Computed values

Crystal; Space group; Case; Method; Remark; Smallest-magnitude principal component of the indium-115 hyperfine interaction [MHz]; Intermediate-magnitude principal value of the ¹¹⁵In hyperfine tensor [MHz]; ¹¹⁵In HFC tensor principal value of greatest magnitude [MHz]
bixbyite In2O3; Ia-3; Ga on In's site next to N on O's site, charge +3, spin 1, on the In site with 6 O at a mean 2.19 Å, about C1 symmetry, nucleus: In with 6 O at 2.09 to 2.44 Å, 3.3 Å from the atom with the most spin; HSE06; "the ground state is unsure; the isotropic part lacks core polarization"; 9.07; 9.55; 18.6